DFT results

formula & symmetry & system & method & remark & P 2p ΔBE (initial state, defective minus perfect crystal, 4-atom average at 2.4 Å from the defect center) [eV] & In 3d ΔBE (initial state, defective minus perfect crystal, 11-atom average at 4.1 Å from the defect center) [eV] \\
\hline
zinc-blende InP & F-43m & Li on In's site, charge -2 & DFT (r2SCAN) & such values missed their lab check, which had only other elements; one k-point can split like atoms by about 0.3 eV & -1.08 & -0.57 \\